First-principles data

[hybrid DFT (HSE06)] aluminum nitride, Mo on the Al site (Mo_Al), charge +1, spin 1, about C3v symmetry, nucleus: N with 3 Al at 1.91 Å and 1 Mo at 2.06 Å, 2.06 Å from the atom with the most spin: a_iso(¹⁴N) = -2.17 MHz, axial part b of the ¹⁴N hyperfine interaction (A∥ = a_iso + 2b) = -1.18 MHz, ¹⁴N quadrupole coupling constant e²qQ/h = 0.79 MHz, asymmetry parameter η = 0.00, Voronoi spin population of the atom = 0.081 electrons, PAW-sphere s spin population of the atom = -0.001 electrons
[DD-PBE0 on HSE06 geometries] β-silicon nitride (space group P6_3/m), Pb on the Si site (Pb_Si), charge -1, spin 1/2, about Cs symmetry, nucleus: N with 2 Si at 1.66 Å and 1 Pb at 2.12 Å, 2.12 Å from the atom with the most spin (remark: this charge is never the stable one): a_iso(¹⁴N) = 54.3 MHz, axial part b of the ¹⁴N hyperfine interaction (A∥ = a_iso + 2b) = 5.63 MHz, ¹⁴N quadrupole coupling constant e²qQ/h = -2.10 MHz, Voronoi spin population of the atom = 0.113 electrons
[r²SCAN on HSE06 geometries] gallium nitride, defect pair of Mn on the Ga site and a missing Ga atom (Mn_Ga–V_Ga), charge +1, spin 2, about C1 symmetry, nucleus: N with 3 Ga at 1.93 Å, 3.89 Å from the atom with the most spin (remark: a state with opposed spins is lower; the ground state is unsure; in a test radical the isotropic part was over 25% off the all-electron value): a_iso(¹⁴N) = 14.7 MHz, axial part b of the ¹⁴N hyperfine interaction (A∥ = a_iso + 2b) = 8.92 MHz
[r²SCAN on HSE06 geometries] h-boron nitride, defect pair of Be on the B site and Be on the B site (Be_B–Be_B), at the measured lattice, charge -1, spin 1/2, about C2 symmetry, nucleus: N with 2 B at 1.41 Å and 1 Be at 1.56 Å, 2.59 Å from the atom with the most spin, mean of 2 alike (remark: in a test radical the isotropic part was over 25% off the all-electron value): a_iso(¹⁴N) = 8.23 MHz, axial part b of the ¹⁴N hyperfine interaction (A∥ = a_iso + 2b) = 3.43 MHz